Task: estimate the r2SCAN result for Li$_3$Zr$_3$Pd$_2$PtGa$_3$ [No. 44].
Answer: average distance from Pd to its 8 nearest neighbors 2.726 Å

Q: What does PBEsol give for Mg4Ag5PdSn2 [Cm]?
A: The average distance from Pd to its 8 nearest neighbors is 2.808 Å and the average distance from Ag to its 8 nearest neighbors is 2.874 Å.

Task: estimate the r2SCAN result for Sc$_6$NiPd$_2$Zn$_3$ [No. 65].
Answer: average distance from Pd to its 8 nearest neighbors 2.830 Å